Relaxed structures from a DFT study of the etch step (*O)SiF3 + HF(g) + NH3(g) → *OH + NH3(g) + SiF4(g) (HF breaking the last Si-O back bond, with NH3 as the proton's relay; once the site has reacted with 2 HF) on amorphous SiO2 with 1.4 free OH per nm²

They can include metastable forms, forms that only their symmetry keeps from distorting, and reference structures, such as a clean host or a free molecule. Many lattices were held, and may come from another functional. Learned potentials proposed many of the starting structures, and made any amorphous part.

A slab (4 F, 13 H, 1 N, 57 O and 29 Si atoms), relaxed in r2SCAN+rVV10 with the first 34 atoms held:
104
Lattice="12.0481 0 0 -0.1842 12.0409 0 0 0 27.5" pbc="T T F"
H 6.495 8.504 6
H 1.397 2.37 6.221
H 5.891 4.253 6.189
H 11.44 11.547 6.235
O 0.269 11.591 6.618
O 0.771 2.226 6.933
O 8.161 3.645 7.092
H 10.633 4.226 7.212
Si 6.606 3.958 7.436
Si 6.571 8.685 7.449
Si 0.771 0.764 7.654
O 7.192 10.182 7.743
H 2.94 4.14 7.884
Si 9.444 3.98 8.027
O 5.941 2.668 8.148
O 7.549 7.546 8.092
O 5.076 8.57 8.086
O 2.237 0.405 8.21
O 6.488 5.182 8.481
O 9.145 0.083 8.704
O 11.695 0.874 8.784
O 9.067 5.368 8.81
O 3.884 10.753 8.875
O 9.703 2.679 8.951
Si 7.654 6.183 8.968
Si 7.948 10.878 9
Si 3.326 0.06 9.347
Si 10.2 1.178 9.301
Si 4.285 9.267 9.312
O 8.806 9.659 9.647
O 2.968 8.441 9.835
O 6.863 11.426 10.101
O 5.329 9.28 10.562
O 2.308 11.819 10.685
Si 2.997 4.27 9.357
O 3.048 5.87 9.47
O 4.481 1.139 9.639
Si 5.362 2.484 9.654
O 4.374 3.701 10.013
O 1.772 3.608 10.217
O 7.321 6.474 10.513
Si 2.868 7.013 10.568
O 6.579 2.457 10.743
O 10.322 1.049 10.89
O 1.414 6.772 11.245
Si 9.19 9.503 11.225
O 4.158 7.025 11.57
O 10.634 10.099 11.598
O 9.051 3.167 11.677
Si 7.054 11.517 11.693
O 11.753 3.114 11.808
Si 1.323 3.298 11.762
O 9.046 7.991 11.754
Si 5.024 8.368 11.914
Si 10.397 2.261 11.98
Si 7.606 2.513 11.989
Si 7.737 7.037 11.961
O 8.072 10.334 12.058
Si 2.023 0.272 12.171
O 8.01 0.864 12.27
O 2.048 1.913 12.25
O 6.468 7.929 12.522
O 0.304 11.879 12.5
O 5.709 11.549 12.565
O 1.69 4.614 12.676
Si 1.173 6.177 12.745
O 4.105 9.235 12.902
Si 11.305 10.726 12.949
O 8.09 5.87 12.991
O 2.819 11.588 13.25
O 10.237 1.556 13.402
O 6.992 3.053 13.356
O 11.721 6.214 13.369
H 8.834 5.972 13.608
O 1.938 7.327 13.629
O 0.123 9.522 13.607
O 10.042 11.234 13.919
Si 9.079 0.475 13.991
Si 3.52 10.298 13.969
Si 5.961 11.743 14.208
H 7.675 8.697 14.303
Si 1.183 8.564 14.413
O 7.566 11.419 14.372
H 8.964 9.722 14.553
O 5.872 1.191 14.723
O 4.82 10.773 14.844
Si 7.016 2.36 14.86
N 8.475 8.889 14.91
O 2.4 9.54 14.884
O 8.46 1.606 15.034
Si 11.47 6.432 15.002
H 9.091 8.034 14.973
O 9.872 6.603 15.189
O 0.232 7.785 15.474
F 9.351 4.352 15.718
H 11.63 4.371 15.837
O 0.069 5.201 15.821
H 8.112 9.091 15.839
O 6.557 3.342 16.006
F 7.654 6.598 16.026
Si 8.937 5.729 16.474
H 7.121 3.821 16.642
F 8.034 4.863 17.557
F 9.87 6.358 17.605

A slab (4 F, 13 H, 1 N, 57 O and 29 Si atoms), relaxed in r2SCAN+rVV10 with the first 34 atoms held:
104
Lattice="12.0481 0 0 -0.1842 12.0409 0 0 0 27.5" pbc="T T F"
H 6.495 8.504 6
H 1.397 2.37 6.221
H 5.891 4.253 6.189
H 11.44 11.547 6.235
O 0.269 11.591 6.618
O 0.771 2.226 6.933
O 8.161 3.645 7.092
H 10.633 4.226 7.212
Si 6.606 3.958 7.436
Si 6.571 8.685 7.449
Si 0.771 0.764 7.654
O 7.192 10.182 7.743
H 2.94 4.14 7.884
Si 9.444 3.98 8.027
O 5.941 2.668 8.148
O 7.549 7.546 8.092
O 5.076 8.57 8.086
O 2.237 0.405 8.21
O 6.488 5.182 8.481
O 9.145 0.083 8.704
O 11.695 0.874 8.784
O 9.067 5.368 8.81
O 3.884 10.753 8.875
O 9.703 2.679 8.951
Si 7.654 6.183 8.968
Si 7.948 10.878 9
Si 3.326 0.06 9.347
Si 10.2 1.178 9.301
Si 4.285 9.267 9.312
O 8.806 9.659 9.647
O 2.968 8.441 9.835
O 6.863 11.426 10.101
O 5.329 9.28 10.562
O 2.308 11.819 10.685
Si 2.991 4.272 9.355
O 3.039 5.871 9.467
O 4.48 1.141 9.641
Si 5.355 2.489 9.65
O 4.367 3.704 10.012
O 1.768 3.602 10.211
O 7.332 6.461 10.519
Si 2.867 7.014 10.568
O 6.572 2.482 10.738
O 10.326 1.048 10.89
Si 9.19 9.498 11.23
O 1.418 6.772 11.253
O 4.157 7.023 11.568
O 10.633 10.103 11.597
O 9.059 3.172 11.672
O 9.047 7.983 11.741
Si 7.062 11.516 11.69
O 11.76 3.109 11.812
Si 1.33 3.292 11.759
Si 5.027 8.365 11.91
Si 10.402 2.26 11.975
Si 7.619 2.502 11.962
Si 7.738 7.039 11.973
O 8.077 10.338 12.06
Si 2.027 0.269 12.172
O 8.006 0.869 12.236
O 2.061 1.912 12.25
O 6.459 7.924 12.515
O 0.31 11.881 12.497
O 5.725 11.554 12.582
O 1.708 4.605 12.673
Si 1.185 6.167 12.749
O 4.108 9.237 12.899
Si 11.319 10.714 12.945
O 8.068 5.876 13.017
O 2.829 11.591 13.256
O 10.232 1.563 13.401
O 7.01 3.023 13.352
O 11.733 6.192 13.356
O 0.171 9.513 13.559
H 8.751 6.033 13.704
O 1.952 7.303 13.65
O 10.096 11.242 13.939
Si 9.137 0.44 14.021
Si 3.526 10.295 13.969
Si 5.991 11.717 14.218
Si 1.19 8.555 14.403
O 7.602 11.422 14.372
O 5.917 1.17 14.777
Si 7.081 2.316 14.832
H 8.366 9.494 14.766
H 7.326 8.248 14.943
O 2.411 9.529 14.887
O 4.829 10.771 14.851
Si 11.389 6.477 14.959
O 8.514 1.592 15.071
O 9.794 6.626 15.06
H 9.234 7.526 15.144
N 8.217 8.618 15.265
O 0.2 7.799 15.449
H 6.039 3.964 15.9
O 11.951 5.248 15.852
O 6.803 3.389 16.002
H 11.367 4.496 15.98
H 8.099 8.856 16.245
F 7.437 6.002 16.504
F 9.385 4.217 16.588
Si 8.524 5.271 17.366
F 9.47 6.355 17.982
F 7.804 4.55 18.551

A slab (4 F, 13 H, 1 N, 57 O and 29 Si atoms), relaxed in r2SCAN+rVV10 with the first 34 atoms held:
104
Lattice="12.0481 0 0 -0.1842 12.0409 0 0 0 27.5" pbc="T T F"
H 6.495 8.504 6
H 1.397 2.37 6.221
H 5.891 4.253 6.189
H 11.44 11.547 6.235
O 0.269 11.591 6.618
O 0.771 2.226 6.933
O 8.161 3.645 7.092
H 10.633 4.226 7.212
Si 6.606 3.958 7.436
Si 6.571 8.685 7.449
Si 0.771 0.764 7.654
O 7.192 10.182 7.743
H 2.94 4.14 7.884
Si 9.444 3.98 8.027
O 5.941 2.668 8.148
O 7.549 7.546 8.092
O 5.076 8.57 8.086
O 2.237 0.405 8.21
O 6.488 5.182 8.481
O 9.145 0.083 8.704
O 11.695 0.874 8.784
O 9.067 5.368 8.81
O 3.884 10.753 8.875
O 9.703 2.679 8.951
Si 7.654 6.183 8.968
Si 7.948 10.878 9
Si 3.326 0.06 9.347
Si 10.2 1.178 9.301
Si 4.285 9.267 9.312
O 8.806 9.659 9.647
O 2.968 8.441 9.835
O 6.863 11.426 10.101
O 5.329 9.28 10.562
O 2.308 11.819 10.685
Si 2.918 4.268 9.362
O 2.937 5.868 9.493
O 4.485 1.15 9.653
Si 5.333 2.527 9.657
O 4.307 3.716 9.993
O 1.707 3.591 10.237
O 7.338 6.474 10.509
Si 2.846 7.026 10.586
O 6.511 2.668 10.79
O 10.325 1.054 10.887
Si 9.219 9.517 11.234
O 1.413 6.834 11.33
O 4.161 7.02 11.557
O 9.059 3.203 11.737
O 9.051 7.995 11.726
O 10.667 10.082 11.665
Si 7.08 11.535 11.676
Si 1.306 3.274 11.805
O 11.737 3.072 11.898
Si 5.039 8.356 11.907
Si 10.373 2.222 12.009
Si 7.591 2.516 11.984
Si 7.741 7.061 11.956
O 8.138 10.395 12.049
O 7.918 0.924 12.073
Si 2.066 0.264 12.19
O 2.077 1.904 12.252
O 6.468 7.907 12.52
O 0.366 11.836 12.548
O 5.779 11.499 12.626
O 1.707 4.612 12.678
H 8.684 5.187 12.713
Si 1.231 6.177 12.808
O 4.129 9.229 12.901
O 8.082 5.885 13.004
Si 11.41 10.646 13.006
O 2.904 11.603 13.256
O 10.146 1.429 13.382
O 7.148 2.964 13.476
O 11.803 6.224 13.507
O 0.285 9.431 13.557
O 2.054 7.262 13.726
Si 3.609 10.312 13.974
O 10.279 11.158 14.119
Si 9.281 0.285 14.207
Si 6.095 11.661 14.243
O 7.715 11.366 14.349
Si 1.326 8.552 14.452
O 6.076 1.097 14.862
Si 7.25 2.225 14.942
F 0.549 2.904 14.861
F 9.316 4.283 14.911
O 2.511 9.557 14.92
O 4.91 10.747 14.873
Si 11.661 6.473 15.139
O 8.666 1.441 15.273
H 0.432 4.385 15.444
O 10.08 6.681 15.486
O 0.388 7.846 15.579
H 11.931 2.584 15.661
F 7.579 6.026 15.823
O 0.187 5.207 15.943
Si 9.056 5.515 15.867
H 6.341 3.944 16.041
O 7.016 3.268 16.147
H 10.148 2.225 16.371
N 11.099 2.393 16.704
H 11.094 3.257 17.241
H 11.366 1.636 17.323
F 9.318 4.989 17.329

A slab (4 F, 13 H, 1 N, 57 O and 29 Si atoms), relaxed in r2SCAN+rVV10 with the first 34 atoms held:
104
Lattice="12.0481 0 0 -0.1842 12.0409 0 0 0 27.5" pbc="T T F"
H 6.495 8.504 6
H 1.397 2.37 6.221
H 5.891 4.253 6.189
H 11.44 11.547 6.235
O 0.269 11.591 6.618
O 0.771 2.226 6.933
O 8.161 3.645 7.092
H 10.633 4.226 7.212
Si 6.606 3.958 7.436
Si 6.571 8.685 7.449
Si 0.771 0.764 7.654
O 7.192 10.182 7.743
H 2.94 4.14 7.884
Si 9.444 3.98 8.027
O 5.941 2.668 8.148
O 7.549 7.546 8.092
O 5.076 8.57 8.086
O 2.237 0.405 8.21
O 6.488 5.182 8.481
O 9.145 0.083 8.704
O 11.695 0.874 8.784
O 9.067 5.368 8.81
O 3.884 10.753 8.875
O 9.703 2.679 8.951
Si 7.654 6.183 8.968
Si 7.948 10.878 9
Si 3.326 0.06 9.347
Si 10.2 1.178 9.301
Si 4.285 9.267 9.312
O 8.806 9.659 9.647
O 2.968 8.441 9.835
O 6.863 11.426 10.101
O 5.329 9.28 10.562
O 2.308 11.819 10.685
Si 2.931 4.273 9.358
O 2.943 5.872 9.49
O 4.483 1.153 9.655
Si 5.34 2.526 9.66
O 4.314 3.718 9.993
O 1.717 3.595 10.231
O 7.349 6.452 10.516
Si 2.842 7.026 10.588
O 6.52 2.671 10.787
O 10.343 1.046 10.882
Si 9.207 9.514 11.241
O 1.41 6.815 11.331
O 4.147 7.027 11.566
O 9.079 3.205 11.717
O 9.046 7.988 11.725
O 10.655 10.078 11.685
Si 7.084 11.546 11.68
Si 1.311 3.274 11.788
O 11.747 3.07 11.899
Si 5.032 8.362 11.907
O 7.944 0.931 12.047
Si 10.38 2.217 11.997
Si 7.61 2.521 11.976
Si 7.732 7.06 11.961
O 8.12 10.385 12.052
Si 2.065 0.256 12.19
O 2.066 1.901 12.263
O 6.457 7.908 12.498
O 5.789 11.543 12.64
O 0.371 11.822 12.553
O 1.689 4.598 12.696
H 8.666 5.222 12.82
Si 1.225 6.169 12.815
O 4.137 9.245 12.905
Si 11.4 10.646 13.023
O 8.038 5.916 13.057
O 2.903 11.608 13.263
O 10.189 1.428 13.372
O 7.193 2.986 13.464
O 11.789 6.234 13.492
O 0.274 9.423 13.578
O 2.055 7.255 13.722
Si 3.626 10.327 13.982
O 10.287 11.17 14.143
Si 9.302 0.325 14.237
Si 6.114 11.706 14.26
Si 1.338 8.546 14.447
O 7.734 11.401 14.354
O 6.101 1.138 14.891
O 2.522 9.552 14.919
O 4.919 10.783 14.878
Si 7.27 2.279 14.956
F 7.597 8.315 14.975
Si 11.435 6.607 15.052
O 9.943 7.239 15.101
O 8.694 1.498 15.251
O 0.405 7.813 15.577
O 11.57 5.278 15.93
Si 8.571 7.47 15.86
O 6.93 3.332 16.106
H 7.287 4.226 16.099
F 7.843 6.126 16.239
H 11.11 5.31 16.799
F 8.784 8.3 17.182
H -0.019 8.214 17.642
F 10.23 5.964 18.058
H 10.761 6.839 18.298
N 11.486 8.034 18.485
H 10.838 8.804 18.612
H 0.07 8.011 19.277

A slab (4 F, 13 H, 1 N, 57 O and 29 Si atoms), relaxed in r2SCAN+rVV10 with the first 34 atoms held:
104
Lattice="12.0481 0 0 -0.1842 12.0409 0 0 0 27.5" pbc="T T F"
H 6.495 8.504 6
H 1.397 2.37 6.221
H 5.891 4.253 6.189
H 11.44 11.547 6.235
O 0.269 11.591 6.618
O 0.771 2.226 6.933
O 8.161 3.645 7.092
H 10.633 4.226 7.212
Si 6.606 3.958 7.436
Si 6.571 8.685 7.449
Si 0.771 0.764 7.654
O 7.192 10.182 7.743
H 2.94 4.14 7.884
Si 9.444 3.98 8.027
O 5.941 2.668 8.148
O 7.549 7.546 8.092
O 5.076 8.57 8.086
O 2.237 0.405 8.21
O 6.488 5.182 8.481
O 9.145 0.083 8.704
O 11.695 0.874 8.784
O 9.067 5.368 8.81
O 3.884 10.753 8.875
O 9.703 2.679 8.951
Si 7.654 6.183 8.968
Si 7.948 10.878 9
Si 3.326 0.06 9.347
Si 10.2 1.178 9.301
Si 4.285 9.267 9.312
O 8.806 9.659 9.647
O 2.968 8.441 9.835
O 6.863 11.426 10.101
O 5.329 9.28 10.562
O 2.308 11.819 10.685
Si 2.93 4.273 9.359
O 2.944 5.872 9.49
O 4.483 1.153 9.656
Si 5.34 2.526 9.66
O 4.313 3.717 9.994
O 1.715 3.597 10.233
O 7.349 6.451 10.516
Si 2.843 7.026 10.587
O 6.519 2.672 10.788
O 10.345 1.047 10.882
Si 9.205 9.514 11.242
O 1.41 6.815 11.329
O 4.146 7.027 11.567
O 9.079 3.206 11.719
O 9.046 7.987 11.726
O 10.652 10.079 11.69
Si 7.083 11.547 11.68
Si 1.309 3.276 11.79
O 11.745 3.072 11.906
Si 5.032 8.362 11.906
O 7.946 0.931 12.043
Si 10.379 2.217 11.998
Si 7.609 2.521 11.976
Si 7.732 7.059 11.961
O 8.117 10.384 12.053
Si 2.065 0.258 12.19
O 2.065 1.902 12.262
O 6.457 7.907 12.496
O 5.79 11.547 12.642
O 0.37 11.824 12.553
O 1.686 4.6 12.698
H 8.659 5.217 12.822
Si 1.223 6.172 12.814
O 4.139 9.246 12.906
Si 11.401 10.647 13.025
O 8.037 5.915 13.059
O 2.903 11.609 13.262
O 10.186 1.426 13.371
O 7.194 2.981 13.466
O 11.787 6.243 13.488
O 0.279 9.427 13.576
O 2.057 7.257 13.719
Si 3.628 10.33 13.982
Si 9.304 0.324 14.242
O 10.292 11.17 14.151
Si 6.116 11.708 14.262
Si 1.343 8.548 14.444
O 7.735 11.401 14.355
O 6.104 1.138 14.897
O 2.525 9.555 14.921
O 4.921 10.786 14.878
Si 7.274 2.278 14.959
Si 11.427 6.624 15.043
F 7.575 8.312 14.963
O 9.946 7.288 15.078
O 8.697 1.497 15.256
O 0.409 7.818 15.574
Si 8.575 7.496 15.846
O 11.532 5.294 15.923
O 6.938 3.338 16.105
H 7.293 4.233 16.081
F 7.884 6.139 16.245
H 11.128 5.364 16.817
F 8.781 8.345 17.157
H -0.023 8.358 17.579
F 10.325 6.068 18.099
H 10.818 6.976 18.3
N 11.481 8.211 18.428
H 10.794 8.954 18.496
H 0.054 8.272 19.226

A slab (4 F, 13 H, 1 N, 57 O and 29 Si atoms), relaxed in r2SCAN+rVV10 with the first 34 atoms held:
104
Lattice="12.0481 0 0 -0.1842 12.0409 0 0 0 27.5" pbc="T T F"
H 6.495 8.504 6
H 1.397 2.37 6.221
H 5.891 4.253 6.189
H 11.44 11.547 6.235
O 0.269 11.591 6.618
O 0.771 2.226 6.933
O 8.161 3.645 7.092
H 10.633 4.226 7.212
Si 6.606 3.958 7.436
Si 6.571 8.685 7.449
Si 0.771 0.764 7.654
O 7.192 10.182 7.743
H 2.94 4.14 7.884
Si 9.444 3.98 8.027
O 5.941 2.668 8.148
O 7.549 7.546 8.092
O 5.076 8.57 8.086
O 2.237 0.405 8.21
O 6.488 5.182 8.481
O 9.145 0.083 8.704
O 11.695 0.874 8.784
O 9.067 5.368 8.81
O 3.884 10.753 8.875
O 9.703 2.679 8.951
Si 7.654 6.183 8.968
Si 7.948 10.878 9
Si 3.326 0.06 9.347
Si 10.2 1.178 9.301
Si 4.285 9.267 9.312
O 8.806 9.659 9.647
O 2.968 8.441 9.835
O 6.863 11.426 10.101
O 5.329 9.28 10.562
O 2.308 11.819 10.685
Si 2.941 4.298 9.347
O 2.982 5.892 9.519
O 4.482 1.155 9.657
Si 5.343 2.528 9.677
O 4.303 3.717 9.986
O 1.693 3.653 10.189
O 7.317 6.472 10.506
Si 2.849 7.045 10.613
O 10.411 1.133 10.88
O 6.457 2.712 10.87
Si 9.173 9.488 11.229
O 1.402 6.832 11.339
O 4.122 7.086 11.63
Si 1.284 3.343 11.738
O 10.59 10.087 11.716
Si 7.099 11.53 11.717
O 8.03 0.914 11.785
O 11.711 3.242 11.846
O 9.018 3.252 11.762
O 9.039 7.957 11.763
Si 10.379 2.331 11.96
Si 7.596 2.439 12.006
Si 7.686 7.043 11.955
Si 5.016 8.428 11.951
O 8.032 10.256 12.037
Si 2.018 0.315 12.135
O 1.994 1.954 12.208
O 0.318 11.87 12.411
O 6.445 7.914 12.538
O 1.729 4.619 12.686
H 8.588 5.158 12.758
Si 1.243 6.181 12.821
O 5.898 11.516 12.793
O 4.153 9.342 12.946
O 8.023 5.894 13.036
Si 11.455 10.677 12.964
O 2.776 11.664 13.23
O 10.314 1.562 13.36
O 0.28 9.415 13.487
O 7.239 2.646 13.574
O 11.826 6.171 13.57
O 2.047 7.276 13.738
H 9.125 8.426 13.809
Si 3.557 10.451 13.987
O 8.001 11.695 14.054
O 10.509 11.259 14.206
Si 9.546 0.457 14.273
Si 1.327 8.587 14.43
Si 6.253 11.489 14.467
N 9.045 8.873 14.728
H 9.663 9.7 14.74
F 9.411 4.236 14.783
H 8.074 9.228 14.868
O 2.46 9.619 14.895
O 4.669 11.09 14.905
Si 7.499 2.052 15.112
Si 11.787 6.426 15.202
F 6.744 10.066 15.172
O 6.418 0.872 15.311
O 9.025 1.5 15.449
H 9.324 8.186 15.431
O 0.364 7.888 15.56
H 0.527 4.37 15.711
O 10.226 6.462 15.679
O 0.565 5.287 15.993
Si 9.169 5.259 15.955
F 7.773 5.966 15.992
O 7.275 3.277 16.158
H 6.388 3.645 16.217
F 9.504 4.598 17.328

A slab (10 H, 57 O and 28 Si atoms), relaxed in r2SCAN+rVV10 with the first 34 atoms held:
95
Lattice="12.0481 0 0 -0.1842 12.0409 0 0 0 27.5" pbc="T T F"
H 6.495 8.504 6
H 1.397 2.37 6.221
H 5.891 4.253 6.189
H 11.44 11.547 6.235
O 0.269 11.591 6.618
O 0.771 2.226 6.933
O 8.161 3.645 7.092
H 10.633 4.226 7.212
Si 6.606 3.958 7.436
Si 6.571 8.685 7.449
Si 0.771 0.764 7.654
O 7.192 10.182 7.743
H 2.94 4.14 7.884
Si 9.444 3.98 8.027
O 5.941 2.668 8.148
O 7.549 7.546 8.092
O 5.076 8.57 8.086
O 2.237 0.405 8.21
O 6.488 5.182 8.481
O 9.145 0.083 8.704
O 11.695 0.874 8.784
O 9.067 5.368 8.81
O 3.884 10.753 8.875
O 9.703 2.679 8.951
Si 7.654 6.183 8.968
Si 7.948 10.878 9
Si 3.326 0.06 9.347
Si 10.2 1.178 9.301
Si 4.285 9.267 9.312
O 8.806 9.659 9.647
O 2.968 8.441 9.835
O 6.863 11.426 10.101
O 5.329 9.28 10.562
O 2.308 11.819 10.685
Si 2.929 4.275 9.358
O 2.961 5.873 9.49
O 4.486 1.15 9.654
Si 5.336 2.525 9.657
O 4.309 3.714 9.994
O 1.711 3.601 10.229
O 7.346 6.441 10.522
Si 2.853 7.025 10.59
O 6.516 2.678 10.783
O 10.336 1.053 10.884
Si 9.21 9.527 11.239
O 1.424 6.808 11.327
O 4.163 7.029 11.567
O 9.073 3.213 11.717
O 9.051 7.996 11.71
O 10.652 10.099 11.675
Si 7.078 11.546 11.679
Si 1.313 3.277 11.789
O 11.747 3.069 11.906
Si 5.037 8.369 11.914
O 7.936 0.933 12.042
Si 10.377 2.223 12
Si 7.606 2.52 11.968
Si 7.741 7.074 11.951
O 8.113 10.384 12.053
Si 2.059 0.26 12.189
O 2.075 1.906 12.257
O 6.471 7.916 12.515
O 0.355 11.852 12.543
O 5.779 11.545 12.633
O 1.698 4.596 12.696
H 8.615 5.179 12.763
Si 1.216 6.167 12.813
O 4.146 9.243 12.918
Si 11.402 10.659 13.016
O 8.098 5.942 13.059
O 2.886 11.599 13.263
O 10.16 1.443 13.376
O 11.765 6.219 13.433
O 7.186 2.99 13.458
O 0.298 9.447 13.534
O 2.035 7.249 13.732
Si 3.603 10.318 13.991
O 10.287 11.18 14.134
Si 9.3 0.319 14.243
O 7.719 11.409 14.347
Si 6.098 11.711 14.253
Si 1.303 8.541 14.449
H 9.162 6.816 14.458
O 6.096 1.152 14.872
Si 7.29 2.27 14.943
O 2.504 9.538 14.922
O 4.902 10.796 14.876
Si 11.318 6.67 14.962
O 9.838 7.307 14.95
O 8.692 1.489 15.271
O 0.308 7.826 15.52
O 11.453 5.307 15.83
H 6.448 4.077 15.929
O 7.079 3.373 16.093
H 11.076 5.282 16.712

A slab (10 H, 57 O and 28 Si atoms), relaxed in r2SCAN+rVV10 with the first 34 atoms held:
95
Lattice="12.0481 0 0 -0.1842 12.0409 0 0 0 27.5" pbc="T T F"
H 6.495 8.504 6
H 1.397 2.37 6.221
H 5.891 4.253 6.189
H 11.44 11.547 6.235
O 0.269 11.591 6.618
O 0.771 2.226 6.933
O 8.161 3.645 7.092
H 10.633 4.226 7.212
Si 6.606 3.958 7.436
Si 6.571 8.685 7.449
Si 0.771 0.764 7.654
O 7.192 10.182 7.743
H 2.94 4.14 7.884
Si 9.444 3.98 8.027
O 5.941 2.668 8.148
O 7.549 7.546 8.092
O 5.076 8.57 8.086
O 2.237 0.405 8.21
O 6.488 5.182 8.481
O 9.145 0.083 8.704
O 11.695 0.874 8.784
O 9.067 5.368 8.81
O 3.884 10.753 8.875
O 9.703 2.679 8.951
Si 7.654 6.183 8.968
Si 7.948 10.878 9
Si 3.326 0.06 9.347
Si 10.2 1.178 9.301
Si 4.285 9.267 9.312
O 8.806 9.659 9.647
O 2.968 8.441 9.835
O 6.863 11.426 10.101
O 5.329 9.28 10.562
O 2.308 11.819 10.685
Si 2.934 4.272 9.359
O 2.953 5.87 9.494
O 4.484 1.151 9.656
Si 5.342 2.524 9.66
O 4.315 3.714 9.997
O 1.718 3.593 10.231
O 7.344 6.463 10.52
Si 2.855 7.025 10.591
O 6.524 2.666 10.781
O 10.345 1.023 10.881
Si 9.219 9.527 11.232
O 1.427 6.812 11.339
O 4.163 7.028 11.567
O 9.089 3.17 11.697
O 9.056 8.011 11.743
O 10.673 10.088 11.656
Si 7.084 11.549 11.679
Si 1.316 3.267 11.788
O 11.756 3.042 11.907
Si 5.039 8.37 11.91
Si 10.381 2.199 11.992
Si 7.617 2.534 11.971
Si 7.745 7.067 11.96
O 7.925 0.932 12.078
O 8.147 10.41 12.051
Si 2.073 0.259 12.19
O 2.085 1.902 12.265
O 6.475 7.945 12.502
O 5.788 11.51 12.638
O 0.374 11.837 12.556
O 1.694 4.588 12.7
Si 1.222 6.158 12.818
O 4.129 9.236 12.911
O 8.093 5.902 13.008
Si 11.41 10.65 12.999
O 2.902 11.603 13.266
O 10.194 1.404 13.37
O 7.167 2.987 13.455
O 11.78 6.211 13.469
O 0.274 9.419 13.546
H 8.671 6.185 13.737
O 2.044 7.24 13.74
Si 3.609 10.315 13.987
O 10.275 11.136 14.121
Si 9.294 0.299 14.218
Si 6.104 11.688 14.256
Si 1.314 8.535 14.446
O 7.724 11.373 14.369
H 9.644 8.128 14.774
O 6.101 1.129 14.87
Si 7.285 2.259 14.925
O 9.797 7.189 14.919
O 2.499 9.544 14.917
O 4.908 10.773 14.881
Si 11.342 6.66 14.995
O 8.694 1.478 15.239
O 0.323 7.82 15.532
H 6.5 4.088 15.914
O 11.415 5.411 16.009
O 7.096 3.355 16.087
H 10.656 4.834 16.121

A slab (4 F, 13 H, 1 N, 57 O and 29 Si atoms), relaxed in r2SCAN+rVV10 with the first 34 atoms held:
104
Lattice="12.0481 0 0 -0.1842 12.0409 0 0 0 27.5" pbc="T T F"
H 6.495 8.504 6
H 1.397 2.37 6.221
H 5.891 4.253 6.189
H 11.44 11.547 6.235
O 0.269 11.591 6.618
O 0.771 2.226 6.933
O 8.161 3.645 7.092
H 10.633 4.226 7.212
Si 6.606 3.958 7.436
Si 6.571 8.685 7.449
Si 0.771 0.764 7.654
O 7.192 10.182 7.743
H 2.94 4.14 7.884
Si 9.444 3.98 8.027
O 5.941 2.668 8.148
O 7.549 7.546 8.092
O 5.076 8.57 8.086
O 2.237 0.405 8.21
O 6.488 5.182 8.481
O 9.145 0.083 8.704
O 11.695 0.874 8.784
O 9.067 5.368 8.81
O 3.884 10.753 8.875
O 9.703 2.679 8.951
Si 7.654 6.183 8.968
Si 7.948 10.878 9
Si 3.326 0.06 9.347
Si 10.2 1.178 9.301
Si 4.285 9.267 9.312
O 8.806 9.659 9.647
O 2.968 8.441 9.835
O 6.863 11.426 10.101
O 5.329 9.28 10.562
O 2.308 11.819 10.685
Si 2.926 4.271 9.361
O 2.944 5.871 9.489
O 4.485 1.152 9.656
Si 5.338 2.527 9.66
O 4.312 3.717 9.994
O 1.715 3.596 10.24
O 7.344 6.456 10.514
Si 2.843 7.025 10.586
O 6.516 2.677 10.794
O 10.338 1.043 10.883
Si 9.212 9.512 11.238
O 1.411 6.82 11.326
O 4.151 7.025 11.563
O 9.081 3.201 11.721
O 9.044 7.987 11.724
O 10.661 10.072 11.675
Si 7.082 11.542 11.678
Si 1.31 3.275 11.803
O 11.746 3.063 11.904
Si 5.029 8.363 11.907
O 7.934 0.929 12.05
Si 10.383 2.211 12
Si 7.612 2.52 11.975
Si 7.728 7.063 11.959
O 8.129 10.39 12.05
Si 2.066 0.261 12.191
O 2.074 1.902 12.262
O 6.456 7.912 12.503
O 0.368 11.828 12.545
O 5.788 11.536 12.639
O 1.687 4.606 12.695
H 8.692 5.252 12.83
Si 1.222 6.176 12.811
O 4.136 9.246 12.904
Si 11.416 10.636 13.01
O 8.026 5.914 13.053
O 2.903 11.606 13.261
O 10.161 1.416 13.371
O 7.209 2.974 13.477
O 11.779 6.248 13.472
O 0.298 9.421 13.553
O 2.06 7.253 13.72
Si 3.619 10.324 13.983
O 10.295 11.148 14.133
Si 9.306 0.285 14.219
O 7.731 11.382 14.346
Si 6.111 11.69 14.257
Si 1.342 8.542 14.451
O 6.117 1.124 14.897
O 2.524 9.55 14.922
O 4.916 10.778 14.877
Si 7.29 2.254 14.953
Si 11.406 6.661 15.025
O 9.924 7.325 15.01
F 7.555 8.368 15.064
F 0.261 3.092 15.211
O 8.707 1.448 15.277
H 11.843 4.555 15.62
O 0.392 7.821 15.559
Si 8.579 7.473 15.834
H 7.14 4.263 15.945
H 11.684 2.747 16.014
O 11.4 5.371 15.973
O 7.062 3.32 16.125
F 7.898 6.078 16.126
H 9.931 2.168 16.668
N 10.8 2.546 17.045
F 8.838 8.135 17.234
H 10.601 3.469 17.423
H 11.124 1.954 17.8
